Formula	Symmetry	Theory	Remark	Result
ordered ScAuSn0.75Ge0.25	P-43m	HSE12	-	computed band-gap energy 0.46 eV
ZnNaRbS2	C2/c	optPBE-vdW	-	formation energy -1.17 eV atom⁻¹
Bi2NiIn2Ag	F222	BEEF-vdW	-	volume 24.2 Å3/atom
In4NSb3	Pmm2	optB88-vdW	-	computed band-gap energy 0.00 eV
CoNiGeSi	Pmn21	SCAN	doubtful	D(E) averaged from about 0.2 eV below to about 0.2 eV above E_F 0.304 states/eV per atom
MgZn7S6O2	P3m1	SevenNet-l3i5 (machine-learned potential)	-	bulk elastic modulus 76 GPa
AuRb5O2Te	P4/mmm	PBEsol	-	orientationally averaged refractive index in the long-wavelength limit 1.866
Rb2P3N3	Fmmm	LDA	doubtful	effective mass of electrons 0.30 m₀